Simulation summary

CaAgAl [#187]
functional: r2SCAN meta-GGA
theoretical band gap E_g: 0.0 eV

TlNiInI6 [P312]
functional: r2SCAN+U
theoretical band gap E_g: 1.7 eV

CaFeN₂ [#122]
functional: HSE06 hybrid DFT
theoretical band gap E_g: 0.1 eV

Fe6Pd [R-3]
functional: r2SCAN meta-GGA
theoretical band gap E_g: 0.0 eV

V₄CoGa₃ [#115]
functional: r2SCAN meta-GGA
theoretical band gap E_g: 0.0 eV

Mn₂CoB [#12]
functional: r2SCAN meta-GGA
theoretical band gap E_g: 0.0 eV

Sc₆Si [#63], treated as non-magnetic
functional: r2SCAN meta-GGA
theoretical band gap E_g: 0.0 eV

NiIn₂Te₄ [#164]
functional: r2SCAN+rVV10
theoretical band gap E_g: 0.6 eV

β-BeO
functional: DD-r2SCANH
theoretical band gap E_g: 11.3 eV
observed: BeO (P63mc): band gap = 10.5 eV

Cm₆NiSbAs [#174]
functional: r2SCAN meta-GGA
theoretical band gap E_g: 0.0 eV

K2HgSnTe4 [I-42m]
functional: r2SCAN+rVV10
theoretical band gap E_g: 0.7 eV

Li₁₃Mn₄(PO₄)₃P₄ [#121]
functional: HSE06 hybrid DFT
theoretical band gap E_g: 1.9 eV